Computed values

Ir monovacancy on the Si termination of MnP-type IrSi(011), ideal cut, lowest-energy termination
functional: PBEsol + transition-state theory with r²SCAN vibrations
remark: the same calculation in r2SCAN missed its lab check on pure metals' adatoms; the perfect crystal would probably distort at 0 K; a lower path may exist; the crystal distorts easily, so it may depend on the cell; may not be converged with the cell's size
base-10 logarithm of the surface mass-transport coefficient δD in cm³ s⁻¹ in the [100] direction at 100 °C, stoichiometric material: -56.7
base-10 logarithm of the surface mass-transport coefficient δD in cm³ s⁻¹ in the [100] direction at 300 °C, stoichiometric material: -39.7
base-10 logarithm of the surface mass-transport coefficient δD in cm³ s⁻¹ in the [100] direction at 400 °C, stoichiometric material: -35.0